{"compound": "Ge6Si5Sn", "space_group": "P3m1, trigonal", "method": "GFN1-xTB (tight binding)", "second-order elastic constant C33 [GPa]": 136.1, "second-order elastic constant C44 [GPa]": 30.06, "νH": 0.296, "empirically predicted hardness HV [GPa]": 5.122}
{"compound": "CoNiSi6Ti", "space_group": "P3m1, trigonal", "method": "DFT-PBE", "second-order elastic constant C33 [GPa]": 289.8, "second-order elastic constant C44 [GPa]": 98.08, "νH": 0.276}